With r2SCAN molecular dynamics, we obtain for the recoil ejection of Br from the surface of Si(100)-(2×1), with one H on each dimer atom, then modified (H replaced by Br: 1.7 per nm²) (kick along the outward normal to the Br atom, which has 1 Br-Si bond to the surface and is outermost, 1.18 nm² cell at 0 K) (remark: this method missed its lab check on differences between elements' cohesive energies) a min. recoil energy required for ejection of 4.82 eV and a threshold recoil energy normalized to the frozen-atom removal energy of 1.32.